First-principles data

HfSiO4 in I41/amd, tetragonal, point defect Ti(Si)
functional: r2SCAN with HSE06 band edges
remark: less sure for a partly filled d or f shell; the carriers may be the host's own; a charge may not be stable; the host's gap may be too narrow; this method missed its lab check
ε(1-/2-) − Ev: 6.84 eV
Ec − ε(1-/2-): 0.41 eV

InAl7N8 in Cm, Pb on In's site, an ordered alloy
functional: DD-RSH-CAM
remark: spin-orbit coupling matters here, and is left out; a charge may not be stable; this method missed its lab check
ε(1+/0) − Ev: 4.10 eV
donor ionization energy (1+/0): 1.13 eV
acceptor ionization energy (0/1-): 4.28 eV
Ec − ε(0/1-): 0.94 eV

Ta3N5 in Cmcm, interstitial O
functional: r2SCAN with HSE06 band edges
remark: a lower state may be missing
ε(0/2-) − Ev: 1.64 eV
Ec − ε(0/2-): 0.64 eV

cassiterite (SnO2), point defect Au(i)
functional: r2SCAN with HSE06 band edges + a hydrogenic model with r2SCAN's band mass
remark: a lower state may be missing; spin-orbit coupling matters here, and is left out; less sure for a partly filled d or f shell; the host's gap may be too narrow
ε(1+/0) − Ev: 2.83 eV
donor ionization energy (1+/0): 0.02 eV

Ag on Se's site in free-standing monolayer 2H-WSe2
functional: dielectric-dependent range-separated hybrid r2SCAN
remark: such values missed their lab check
ε(1+/0) − Ev: 0.98 eV
donor ionization energy (1+/0): 1.59 eV
ε(+1/0) vs. vacuum: -4.78 eV
acceptor ionization energy (0/1-): 1.96 eV
Ec − ε(0/1-): 0.62 eV
ε(0/-1) vs. vacuum: -3.81 eV

tetragonal PbTiO3 in P4mm, Cu on Ti's site
functional: hybrid DFT (HSE06)
remark: less sure for a partly filled d or f shell; the host's gap is unsure; this method missed its lab check
ε(1-/2-) − Ev: 0.20 eV
Ec − ε(1-/2-): 2.94 eV
ε(2-/3-) − Ev: 2.31 eV
Ec − ε(2-/3-): 0.84 eV

wurtzite ZnO in P63mc, hexagonal, point defect N(i), spin magnetic moments of 0 and 1 μB in charge states +3 and +2, respectively
functional: hybrid DFT (HSE06)
remark: the same atoms are lower as another defect; one charge is never the lowest (negative U)
ε(3+/2+) − Ev: 0.71 eV
Ec − ε(3+/2+): 1.83 eV

ZnGaInO4 in P2/m, monoclinic, (Li(Zn) + Li(Zn)) complex, ordered cation distribution, stable (not metastable) configuration for each charge state
functional: DFT (r2SCAN)
remark: the pair may not be bound; not checked against measurements
ε(1-/2-) − Ev: 0.38 eV
d(ET − EV)/dp, -1/-2 level: -12 meV/GPa
d[EC − ε(-1/-2)]/dP: 32 meV/GPa

interstitial Co inside the layer in free-standing monolayer 1T-PtSe2
functional: rev-vdW-DF2
remark: the same atoms are lower as another defect; such values missed their lab check
ε(1+/0) − Ev: 0.02 eV
donor ionization energy (1+/0): 1.29 eV
ε(+1/0) vs. vacuum: -5.84 eV

Sb_Ge point defect in unsupported puckered 2D GeSe
functional: rev-vdW-DF2
remark: the same atoms are lower as another defect; an unsure charge correction; such values missed their lab check
ε(1-/2-) − Ev: 1.72 eV
Ec − ε(1-/2-): -0.54 eV
ε(-1/-2) vs. vacuum: -2.99 eV

ZB GaAs, point defect As(Ga), spin magnetic moments of 1 and 0 μB in charge states +1 and 0, respectively
functional: DFT (r2SCAN)
remark: this level is far from its measurements; this method missed its lab check
ε(1+/0) − Ev: 0.59 eV
donor ionization energy (1+/0): 0.37 eV

substitutional Pd on the Mo site in freestanding 2H-MoS2 monolayer
functional: r2SCAN+rVV10
remark: such values missed their lab check
ε(2+/1+) − Ev: -0.66 eV
Ec − ε(2+/1+): 2.43 eV
ε(+2/+1) vs. vacuum: -6.82 eV
ε(1+/0) − Ev: 0.34 eV
donor ionization energy (1+/0): 1.43 eV
ε(+1/0) vs. vacuum: -5.82 eV

normal spinel Al2MgO4, point defect As(Mg)
functional: G0W0@r2SCAN + r2SCAN relaxation energies
remark: the host's gap may be too narrow; not converged with the cell's size; not checked against measurements
ε(1+/0) − Ev: 5.55 eV
acceptor ionization energy (0/1-): 6.48 eV

sinoite (Si2ON2), point defect Au(Si)
functional: DD-RSH-CAM
remark: spin-orbit coupling matters here, and is left out; less sure for a partly filled d or f shell; the host's gap may be too wide
ε(1+/0) − Ev: 1.41 eV
donor ionization energy (1+/0): 6.70 eV
acceptor ionization energy (0/1-): 2.58 eV
Ec − ε(0/1-): 5.53 eV
ε(1-/2-) − Ev: 4.09 eV
Ec − ε(1-/2-): 4.02 eV

O interstitial in amorphous In-Ga-Zn-O (In:Ga:Zn = 1:3:6), at a site where it rests at charge 0 as a peroxide ion, with O bonded to Ga at 1.92 Å, Zn at 2.02 Å, and O bonded to Zn at 2.05 Å, Zn at 2.06 Å, In at 2.65 Å
functional: hybrid DFT (HSE06)
remark: a learned potential made the glass; not checked against measurements, and a related check on crystals missed; one site in one model
ε(0/2-) − Ev: 1.39 eV

Cu substitutional at the Zr site of freestanding single-layer 1T-ZrS2
functional: hybrid DFT (HSE06)
remark: such values missed their lab check
ε(1-/2-) − Ev: 1.42 eV
Ec − ε(1-/2-): 0.63 eV
ε(-1/-2) vs. vacuum: -5.69 eV